Calculated properties

At the r²SCAN level, monoclinic Ba2Ir3Al9 (C2/c) shows a Ba 5d projected DOS at the Fermi level (states/eV per Ba atom) of 0.48, an Ir 5d projected DOS at the Fermi level (states/eV per Ir atom) of 0.29 and an Al 3p projected DOS at the Fermi level (states/eV per Al atom) of 0.27.